DFT results

An O atom (bonded to 2 Ga and 2 Zn; 2.85 Å from the defect) at an O vacancy holding one H (charge -1; as H on metal; the missing O was bonded to 2 Ga and 1 Zn; nearest metals Ga at 1.8 Å, Zn at 2.0 Å, Ga at 2.8 Å, Zn at 3.1 Å and Zn at 3.6 Å) in amorphous InGaZnO<sub>4</sub> with a low mass density of 5.24 g cm⁻³ was studied in DFT-r2SCAN (remark: such values missed their lab check; a learned potential made the glass; it may ionize in a larger cell; metals trap two of the electrons, and in HSE06 such forms are almost never as stable as charge +1), where its ¹⁷O C_Q equals 2.26 MHz and its asymmetry η<sub>Q</sub> of the quadrupole coupling tensor equals 0.78.